- a-Sb-Ge-Se (32 at.% Ge and 30 at.% Se, balance Sb): r2SCAN+rVV10 (remark: a learned potential made the glass) density 5.418 g/cm3, Young's modulus E 33.133 GPa, mean number of nearest neighbours 3.117, average bond length 2.639 Å, ΔE_f -0.001 eV atom⁻¹
- amorphous hafnium tantalum magnesium aluminum oxide (Hf₀.₄₉Ta₀.₂₃Mg₀.₁₇Al₀.₁₁O₁.₈₉): r2SCAN+rVV10 (remark: a learned potential made the glass) density 7.80 g/cm3
- amorphous As15Ge9Te56S20: r2SCAN+rVV10 (remark: a learned potential made the glass) density 4.84 g/cm3
- a-Se-S-Ge-Si-Sb (24.2 at.% S, 15 at.% Ge, 14 at.% Si and 9 at.% Sb, balance Se): a learned potential density 3.510 g/cm3, total atom concentration 33.338 atoms/nm³, mean number of nearest neighbours per atom 2.688
- amorphous Ti48Ta25Ge20Nb7 oxide: r2SCAN+rVV10 (remark: a learned potential made the glass) density 5.10 g/cm3
- amorphous silicon lithium magnesium oxide (Si₀.₆₄Li₀.₁₉Mg₀.₁₇O₁.₅₄₅): r2SCAN+rVV10 (remark: a learned potential made the glass) density 2.429 g/cm3, Young's modulus E 73.420 GPa, cation coordination number (mean) 4.058, average bond length 1.767 Å, ΔE_f -2.895 eV atom⁻¹
- a-Te-Se-Sb (36 at.% Se and 17 at.% Sb, balance Te): r2SCAN+rVV10 (remark: a learned potential made the glass) density 5.46 g/cm3
- amorphous aluminum barium hafnium strontium oxide (Al₀.₅₃Ba₀.₂₂Hf₀.₁₃Sr₀.₁₂O₁.₃₉₅): r2SCAN+rVV10 (remark: a learned potential made the glass) density 4.74 g/cm3
- amorphous Si89Ca11 oxide: r2SCAN+rVV10 (remark: a learned potential made the glass) density 2.38 g/cm3
- amorphous Bi54La26Hf20 oxide: r2SCAN+rVV10 (remark: a learned potential made the glass) density 7.895 g/cm3, Young's modulus E 59.433 GPa, cation coordination number (mean) 5.635, average bond length 2.293 Å, ΔE_f -2.464 eV atom⁻¹
- amorphous silicon strontium aluminum titanium oxide (Si₀.₃₇Sr₀.₃₅Al₀.₁₉Ti₀.₀₉O₁.₅₅₅): a learned potential density 3.347 g/cm3, total atom concentration 68.316 atoms/nm³, mean coordination number (CN) of cations 5.187
- Ca₇Ti₃ amorphous alloy: r2SCAN (remark: a learned potential made the glass; the alloy has partly unmixed) density 1.98 g/cm3
- amorphous Zn49Ga25Zr20In6 oxide: r2SCAN+rVV10 (remark: a learned potential made the glass) density 5.417 g/cm3, Young's modulus E 100.477 GPa, cation coordination number (mean) 4.711, average bond length 2.003 Å, ΔE_f -2.200 eV atom⁻¹
- amorphous germanium zinc boron oxide (Ge₀.₄Zn₀.₃₇B₀.₂₃O₁.₅₁₅): r2SCAN+rVV10 (remark: a learned potential made the glass) density 4.269 g/cm3, Young's modulus E 70.515 GPa, cation coordination number (mean) 4.075, average bond length 1.791 Å, ΔE_f -1.862 eV atom⁻¹
- amorphous aluminum lead germanium zirconium oxide (Al₀.₄₆Pb₀.₂₃Ge₀.₁₆Zr₀.₁₅O₁.₅₄): r2SCAN+rVV10 (remark: a learned potential made the glass) density 5.086 g/cm3, Young's modulus E 74.536 GPa, cation coordination number (mean) 4.838, average bond length 2.052 Å, ΔE_f -2.663 eV atom⁻¹
- a-SiAlON (23.1 at.% Si, 14.2 at.% Al, 53.3 at.% O and 9.4 at.% N): r2SCAN+rVV10 (remark: a learned potential made the glass; the cells have voids) density 2.67 g/cm3